Computed values

With ωB97X-D3(BJ), we obtain for the gas-phase ligand-exchange reaction Ta(CH3O)5 + SiH3N(CH3)2 → Ta(N(CH3)2)(CH3O)4 + SiH3OCH3 a reacting Ta-O bond length in reactant 1 of 1.92 Å, a Mayer bond order (MBO) of the reactive Ta–O bond in the first reactant of 1.05, a Ta Hirshfeld charge (first reactant) of 0.87 e, a bond distance d(Si–N) (reactant 2, reacting bond) of 1.72 Å, a Mayer bond order (MBO) of the reactive Si–N bond in the second reactant of 1.11 and a Hirshfeld charge on Si in the second reactant of 0.34 e.
Calculations on the silicon-aluminum pair (Si_N–Al_Si) in beta-Si3N4 (P63/m, No. 176) (3-coordinate N site, mean N–Si bond length 1.74 Å, spin-only moments 0 μB (charge 0) and 1 μB (charge -1), charge 0 in a higher-lying local minimum) with HSE06 + one-dimensional multiphonon theory (remark: one charge is never the lowest (negative U); the pair isn't bound at some charges; from an extrapolated curve; other routes probably dominate; depends on where the coupling is taken; such values missed their lab check badly, and real capture can be far faster) yield a direct NMP hole capture cross section, 300 K, charge state -1 of 3.3e-21 cm², a direct NMP hole capture cross section, 150 K, charge state -1 of 2.1e-21 cm², a direct NMP hole capture cross section, 450 K, charge state -1 of 8.4e-21 cm², a Cp (300 K, direct multiphonon capture, defect charge q = -1 before capture) of 3.8e-14 cm³/s and an apparent activation energy Eσ for hole capture at charge -1, from the cross-section near 300 K of 0.04 eV.
Calculations on the band of the Mo-O stretch of O bonded to Mo (one mode per cell) at the reacting site after the step MoO2Cl2 → MoOCl2* + O* on clean Pt(111) (cell area 1.1 nm²) with PBEsol (remark: such values missed their lab check in r2SCAN+rVV10; the product may have lower forms) yield a harmonic vibrational wavenumber ν̃ of 995 cm^-1.
Calculations on a Ga atom (neighbours O at 1.83, 1.88, 1.89 and 1.89 Å; nearest metal Ga at 3.10 Å; 1.94 Å from the defect) at an O vacancy (charge +2; the missing O was bonded to 2 In and 1 Ga; nearest metals Ga at 1.9 Å, In at 2.5 Å, In at 2.8 Å, In at 3.2 Å and In at 3.6 Å) in amorphous In-Ga oxide (In:Ga = 2:1) with LAK ΔSCF on r2SCAN geometries (remark: not checked against measurements; a learned potential made the glass; includes a lasting rearrangement of the glass; without the cell's charged background, about 0.2 eV higher per unit of positive charge) yield a Ga 2p core-level shift (CLS) from the mean Ga binding energy in the pristine film of 0.16 eV.